We ran HSE on Sr2ZrTiO6 (I4/m) and found that its theoretical lowest direct bandgap is 4.277 eV.

When BAlN₂ (No. 187) is calculated with r2SCAN0, the theoretical lowest direct bandgap is 5.318 eV.